First-principles data

B20 RuSi, antimony substitutional on silicon (Sb_{Si}) by DD-RSH-CAM (remark: this charge state isn't settled) -> distance from the Sb atom to its nearest neighbour, Ru (charge -1) 2.50 Å, displacement of the Sb atom from the lattice site (charge -1) 0.02 Å